Computed values

According to PBEsol+U, ZnAuNd2Si2 (space group P-6m2, no. 187) (under 4 GPa) has a mean density of states in a window of roughly ±0.2 eV centred on E_F of 0.619 states/eV per atom, an electron spin polarization in an energy window around E_F of 11.64 % and a largest on-site spin moment of 2.955 Bohr magnetons. According to HSE03, hcp Ti (+3.6% [0001]/[11-20] shear strain) has a mean density of states in a window of roughly ±0.2 eV centred on E_F of 0.685 states/eV per atom, a Fermi velocity averaged over the Fermi surface of 3.703 10⁵ m/s, an E(ε) − E(0) of 4.669 meV per atom and a shearing stress of 2.316 GPa. According to DFT (LDA), ZrNiAl-type SnPdLa has a mean density of states in a window of roughly ±0.2 eV centred on E_F of 0.309 states/eV per atom. According to HSE06+D3(BJ), AuAsSe (space group Cm, no. 8) has a mean density of states in a window of roughly ±0.2 eV centred on E_F of 0.294 states/eV per atom. According to HSE03+SOC, GaAgAu2 (space group I4/mmm, no. 139) (in the Pt2AgGa lattice) has a mean density of states in a window of roughly ±0.2 eV centred on E_F of 0.249 states/eV per atom. At the DFT-PBEsol level, TiPt2Al (space group Fm-3m) shows a mean density of states in a window of roughly ±0.2 eV centred on E_F of 0.839 states/eV per atom and a Fermi velocity averaged over the Fermi surface of 3.937 10⁵ m/s. According to DFT (LDA), GaTa2 (space group I4/mmm, no. 139) has a mean density of states in a window of roughly ±0.2 eV centred on E_F of 0.811 states/eV per atom and a Fermi velocity averaged over the Fermi surface of 3.177 10⁵ m/s. According to DFT-HSE06, Al2Ta3 (space group P4/mbm, no. 127) has a mean density of states in a window of roughly ±0.2 eV centred on E_F of 0.230 states/eV per atom. At the HISS level, Sc2SbTe (space group R3m) shows a mean density of states in a window of roughly ±0.2 eV centred on E_F of 0.572 states/eV per atom and a Fermi velocity averaged over the Fermi surface of 3.506 10⁵ m/s. According to DFT-r2SCAN, InGa4AsBi4 (space group R3m) (on the lattice of InGa4AsSb4) has a mean density of states in a window of roughly ±0.2 eV centred on E_F of 0.081 states/eV per atom. According to WC, InAuNi (space group Imma, no. 74) (+1% uniaxial strain parallel to [010]) has a mean density of states in a window of roughly ±0.2 eV centred on E_F of 0.455 states/eV per atom. At the DFT-PBEsol level, Ru2LaGeP (space group I4mm, no. 107) (+2% (001) biaxial strain, out-of-plane dimension fixed) shows a mean density of states in a window of roughly ±0.2 eV centred on E_F of 0.435 states/eV per atom, an E(ε) − E(0) of 16.38 meV per atom and a ⟨σ_∥⟩ (tension positive) of 7.267 GPa. According to DFT (LDA), MoTaSiC3 (space group P3m1, no. 156) has a mean density of states in a window of roughly ±0.2 eV centred on E_F of 0.530 states/eV per atom. According to rMS-RPBEl, SnRuCo2 (space group Fm-3m, no. 225) has a mean density of states in a window of roughly ±0.2 eV centred on E_F of 0.692 states/eV per atom, a Fermi velocity averaged over the Fermi surface of 4.283 10⁵ m/s, an electron spin polarization in an energy window around E_F of -36.26 % and a largest on-site spin moment of 1.635 Bohr magnetons. At the LAK level, TiWSiGe3 (space group Amm2, no. 38) shows a mean density of states in a window of roughly ±0.2 eV centred on E_F of 0.346 states/eV per atom. At the r2SCAN+D3(BJ) level, Ti3S3Se2Te (space group R3, no. 146) (under 0.5 GPa) shows a mean density of states in a window of roughly ±0.2 eV centred on E_F of 0.257 states/eV per atom.